## Sc5BS4 (I4/m, no. 87)
r²SCAN results
remark: metallic, and in good metals electrons carry most of the heat
ratio of bulk modulus to shear modulus: 1.37
longitudinal sound velocity: 7.58 km s⁻¹
transverse sound velocity: 4.61 km s⁻¹
mean acoustic wave velocity: 5.09 km s⁻¹
Debye temperature TD: 586 K
minimum lattice thermal conductivity: 1.4 W m-1 K-1

## Rb3CoO2 (Pnma)
r²SCAN results
ratio of bulk modulus to shear modulus: 2.92
longitudinal sound velocity: 3.07 km s⁻¹
transverse sound velocity: 1.49 km s⁻¹
mean acoustic wave velocity: 1.67 km s⁻¹
Debye temperature TD: 172 K
minimum lattice thermal conductivity: 0.40 W m-1 K-1

## double perovskite Sr2SmNbO6
r²SCAN results
ratio of bulk modulus to shear modulus: 2.00
longitudinal sound velocity: 6.36 km s⁻¹
transverse sound velocity: 3.48 km s⁻¹
mean acoustic wave velocity: 3.88 km s⁻¹
Debye temperature TD: 474 K
minimum lattice thermal conductivity: 1.2 W m-1 K-1

## scandium niobium sulfide (ScNb3S6) (P6322, no. 182)
r²SCAN results
ratio of bulk modulus to shear modulus: 1.46
longitudinal sound velocity: 6.30 km s⁻¹
transverse sound velocity: 3.77 km s⁻¹
mean acoustic wave velocity: 4.17 km s⁻¹
Debye temperature TD: 465 K
minimum lattice thermal conductivity: 1.1 W m-1 K-1

## alpha-Zn3V2O8
r²SCAN results
ratio of bulk modulus to shear modulus: 2.50
longitudinal sound velocity: 6.39 km s⁻¹
transverse sound velocity: 3.26 km s⁻¹
mean acoustic wave velocity: 3.65 km s⁻¹
Debye temperature TD: 488 K
minimum lattice thermal conductivity: 1.4 W m-1 K-1

## Mg-Hf-Zn compound Mg2HfZn9 (R-3m, no. 166)
r²SCAN results
remark: metallic, and in good metals electrons carry most of the heat
ratio of bulk modulus to shear modulus: 2.13
longitudinal sound velocity: 4.58 km s⁻¹
transverse sound velocity: 2.46 km s⁻¹
mean acoustic wave velocity: 2.75 km s⁻¹
Debye temperature TD: 328 K
minimum lattice thermal conductivity: 0.85 W m-1 K-1

## magnesium iridium platinum silicide (Mg2Ir3PtSi4) (P-4m2, no. 115)
r²SCAN results
remark: metallic, and in good metals electrons carry most of the heat
ratio of bulk modulus to shear modulus: 3.35
longitudinal sound velocity: 5.03 km s⁻¹
transverse sound velocity: 2.32 km s⁻¹
mean acoustic wave velocity: 2.62 km s⁻¹
Debye temperature TD: 311 K
minimum lattice thermal conductivity: 0.86 W m-1 K-1

## CaYCuTe2Se (Cmcm, no. 63)
r2SCAN+rVV10 results
ratio of bulk modulus to shear modulus: 1.89
longitudinal sound velocity: 3.98 km s⁻¹
transverse sound velocity: 2.22 km s⁻¹
mean acoustic wave velocity: 2.47 km s⁻¹
Debye temperature TD: 249 K
minimum lattice thermal conductivity: 0.54 W m-1 K-1

## K3WO(SH)S3 (Pmn21, no. 31)
r2SCAN+rVV10 results
ratio of bulk modulus to shear modulus: 1.75
longitudinal sound velocity: 3.53 km s⁻¹
transverse sound velocity: 2.01 km s⁻¹
mean acoustic wave velocity: 2.23 km s⁻¹
Debye temperature TD: 230 K
minimum lattice thermal conductivity: 0.50 W m-1 K-1

## Sr-Ru-Sn compound SrRuSn4 (I4/mcm, no. 140)
r²SCAN results
remark: metallic, and in good metals electrons carry most of the heat
ratio of bulk modulus to shear modulus: 1.59
longitudinal sound velocity: 3.74 km s⁻¹
transverse sound velocity: 2.19 km s⁻¹
mean acoustic wave velocity: 2.43 km s⁻¹
Debye temperature TD: 241 K
minimum lattice thermal conductivity: 0.50 W m-1 K-1

## cobalt rhodium germanide (CoRhGe2) (Pmc21, no. 26)
r²SCAN results
remark: metallic, and in good metals electrons carry most of the heat
ratio of bulk modulus to shear modulus: 1.85
longitudinal sound velocity: 5.50 km s⁻¹
transverse sound velocity: 3.08 km s⁻¹
mean acoustic wave velocity: 3.43 km s⁻¹
Debye temperature TD: 424 K
minimum lattice thermal conductivity: 1.1 W m-1 K-1

## SrTi3(BO3)4 (C2, no. 5)
r2SCAN+U results
ratio of bulk modulus to shear modulus: 2.73
longitudinal sound velocity: 7.96 km s⁻¹
transverse sound velocity: 3.95 km s⁻¹
mean acoustic wave velocity: 4.44 km s⁻¹
Debye temperature TD: 603 K
minimum lattice thermal conductivity: 1.8 W m-1 K-1

## SmB6O8[B(OH)3](OH)5 (P-1)
r2SCAN+rVV10 results
ratio of bulk modulus to shear modulus: 1.71
longitudinal sound velocity: 5.07 km s⁻¹
transverse sound velocity: 2.90 km s⁻¹
mean acoustic wave velocity: 3.23 km s⁻¹
Debye temperature TD: 463 K
minimum lattice thermal conductivity: 1.4 W m-1 K-1

## rubidium tin chloride (RbSn2Cl5) (I4/mcm, no. 140)
r2SCAN+rVV10 results
ratio of bulk modulus to shear modulus: 1.53
longitudinal sound velocity: 2.93 km s⁻¹
transverse sound velocity: 1.73 km s⁻¹
mean acoustic wave velocity: 1.92 km s⁻¹
Debye temperature TD: 188 K
minimum lattice thermal conductivity: 0.39 W m-1 K-1

## manganese vanadium tungsten oxide (MnVWO6) (P-1, no. 2)
r2SCAN+U results
ratio of bulk modulus to shear modulus: 1.93
longitudinal sound velocity: 5.75 km s⁻¹
transverse sound velocity: 3.18 km s⁻¹
mean acoustic wave velocity: 3.54 km s⁻¹
Debye temperature TD: 471 K
minimum lattice thermal conductivity: 1.3 W m-1 K-1

## ordered YTe0.5Se0.5 (R3m, no. 160)
r2SCAN+rVV10 results
remark: metallic, and in good metals electrons carry most of the heat
ratio of bulk modulus to shear modulus: 1.73
longitudinal sound velocity: 4.71 km s⁻¹
transverse sound velocity: 2.69 km s⁻¹
mean acoustic wave velocity: 2.99 km s⁻¹
Debye temperature TD: 299 K
minimum lattice thermal conductivity: 0.64 W m-1 K-1